BaC2 (space group C2/c) | PET-OMat-S (machine-learned potential) | bulk modulus: 39 GPa
Cu5Co2Al (space group C2/m) | PET-OMat-S (machine-learned potential) | bulk modulus: 145 GPa
SnHfZrS6 (space group P3m1) | r2SCAN+rVV10 | bulk modulus: 38 GPa
SbInF6 (space group R-3) | PET-MAD-S 1.6 (machine-learned potential) | bulk modulus: 15 GPa
AgAu (space group I4_1/amd), started as I41/amd | BEEF-vdW | bulk modulus: 95 GPa
Al5Cu2NiIr2 (space group Cm) | MACE-MPA-0 (machine-learned potential) | bulk modulus: 128 GPa
K2PbHfSe4 (space group P2/m) | PET-OMat-S (machine-learned potential) | bulk modulus: 34 GPa
Ca2SbH (space group P4/nmm) | DFT-r2SCAN | bulk modulus: 45 GPa
AgMo (space group R-3m) | MACE-MPA-0 (machine-learned potential) | bulk modulus: 149 GPa
AuSi (space group P6_3/mmc) | optB88-vdW | bulk modulus: 100 GPa
Zn7CdTe8 (space group P3m1) | MACE-MPA-0 (machine-learned potential) | bulk modulus: 45 GPa
SnSb4Se7 (space group P-3m1) | rev-vdW-DF2 | bulk modulus: 40 GPa
CoZnKH6 (space group P312), on the lattice of RbZnCoH6 | SevenNet-0+D3(BJ) (machine-learned potential) (remark: doubtful: it relaxed to a cell whose proportions differ from the given one's by over 8%) | bulk modulus: 37 GPa
C6H8Br4Hg2N2 (space group P-1) | r2SCAN+D3(BJ) | bulk modulus: 12 GPa
MnGeN2 (space group P6_3/mmc) | DFT-HSE06 | bulk modulus: 199 GPa
Cd2Al2Se3Te2 (space group P-3m1) | PET-OMAD-S+D3(BJ) (machine-learned potential) | bulk modulus: 45 GPa